Relaxed structures from a DFT study of the reaction MoCl5* → MoCl4* + Cl* on Si-terminated Mo3Si(110) precovered with 5.9 CH3 per nm²

They can include metastable forms and reference structures, such as a clean host or a free molecule. Learned potentials proposed many of the starting structures, and made any amorphous part.

A slab (C8H24Mo48Si24), relaxed in rev-vdW-DF2 with the first 32 atoms held:
104
Lattice="11.9807 0 0 -3.9936 11.2955 0 0 0 25" pbc="T T F"
Si 5.99 0 6
Si 9.984 1.412 6
Si 1.997 2.824 6
Si 5.99 4.236 6
Si -1.997 5.648 6
Si 1.997 7.06 6
Si 5.99 8.472 6
Si -1.997 9.884 6
Mo 0.499 0.706 6.865
Mo 3.494 0.706 6.865
Mo -0.499 3.53 6.865
Mo 8.486 3.53 6.865
Mo 4.493 6.354 6.865
Mo 7.488 6.354 6.865
Mo 0.499 9.178 6.865
Mo 3.494 9.178 6.865
Mo 7.987 0.706 7.729
Mo 5.99 2.118 7.729
Mo 3.994 3.53 7.729
Mo 1.997 4.942 7.729
Mo 0 6.354 7.729
Mo -1.997 7.766 7.729
Mo 7.987 9.178 7.729
Mo 5.99 10.589 7.729
Mo 1.498 2.118 8.594
Mo 10.483 2.118 8.594
Mo 6.489 4.942 8.594
Mo 9.485 4.942 8.594
Mo 2.496 7.766 8.594
Mo 5.491 7.766 8.594
Mo -1.498 10.589 8.594
Mo 1.498 10.589 8.594
Si 4.003 1.404 9.439
Si 7.985 2.821 9.434
Si -0.008 4.239 9.44
Si 3.992 5.644 9.437
Si 7.992 7.053 9.44
Si 0.007 8.481 9.418
Si 3.983 9.89 9.439
Si 7.984 11.293 9.437
Mo 9.433 0.666 10.34
Mo 5.471 3.468 10.34
Mo 2.528 3.586 10.322
Mo 1.446 6.301 10.339
Mo -1.449 6.422 10.29
Mo -2.528 9.111 10.339
Mo 6.532 9.227 10.322
Mo 6.542 0.78 10.385
Mo 1.989 0.706 11.127
Mo 0.012 2.121 11.11
Mo 5.989 6.366 11.11
Mo 3.996 7.759 11.127
Mo 1.987 9.158 11.118
Mo -0.015 10.574 11.118
Mo 9.982 3.516 11.163
Mo 7.975 4.935 11.163
Mo 4.42 2.063 11.985
Mo 0.454 4.861 12.016
Mo 3.506 4.998 11.985
Mo 8.426 7.696 12.016
Mo -0.464 7.815 12.032
Mo 4.465 10.502 11.985
Mo 7.538 10.619 11.985
Mo 7.613 2.296 12.192
Si -1.943 5.724 12.676
Si 10.007 1.365 12.829
Si 2.013 2.84 12.845
Si 5.939 4.242 12.829
Si 1.998 7.046 12.831
Si 6 8.492 12.845
Si -2.01 9.88 12.83
Si 1.96 11.243 12.761
C 7.594 2.267 14.421
C 10.624 1.347 14.643
C 5.719 4.817 14.644
H 11.624 0.89 14.682
C 1.922 2.637 14.75
H 8.213 3.141 14.696
H 4.964 5.616 14.684
C 2.106 7.303 14.727
C 5.844 8.338 14.75
C -1.798 10.061 14.727
C 1.798 11.017 14.651
H 1.17 10.129 14.81
H 8.044 1.38 14.877
H 6.607 2.398 14.878
H 1.733 1.597 15.047
H 10.699 2.372 15.038
H 6.665 5.219 15.041
H 2.695 8.198 14.968
H -1.163 10.925 14.969
H 5.313 0.589 15.13
H 4.918 7.828 15.05
H -1.335 9.154 15.146
H 2.774 10.855 15.132
H 2.876 2.965 15.191
H 1.121 3.271 15.162
H 2.569 6.425 15.205
H 1.096 7.419 15.153
H 6.701 7.78 15.158
H 5.853 9.347 15.192
H -2.78 10.187 15.21
H 9.953 0.762 15.289
H 5.382 3.992 15.288
